DFT results

Within TPSS, ScTiPbN (space group P3̄m1, #164) (remark: doubtful: it includes the strain energy of another functional's geometry) is found to have a formation energy of -1.1 eV/atom.
Within HSE06, MoAgPt (space group Cmmm, #65) is found to have an elastic Debye temperature of 307.7 K.